Calculated properties

OsKCl₆ in C2/c was studied in r2SCAN+rVV10 shifted to the HSE06 gap, where its refractive index extrapolated to infinite wavelength equals 2.08, its high-frequency relative permittivity equals 4.34, its real refractive index (589 nm) equals 2.38, its Δn(λ → ∞) equals 0.087, its double refraction for 589 nm light equals 0.233 and its photon energy at which the direct absorption coefficient reaches 1 μm⁻¹ equals 2.31 eV.